1. Rb₃AsSe₄ [I4̄3m]: PET-OMAD-S (machine-learned potential) formation energy -0.76 eV per atom
2. Cd3Te2Cl2 [I213]: PET-MAD-S 1.6 (machine-learned potential) formation energy -0.83 eV per atom
3. Ga₃AlBAs₅ [Imm2]: PBEsol mean electron effective mass 0.09 electron masses
4. In₃Al₂P₂Sb₃ [R3m], under uniaxial strain of -1.5% in the [11̄00] direction: PBEsol lowest optical phonon at the zone centre (negative if imaginary) 24.88 cm⁻¹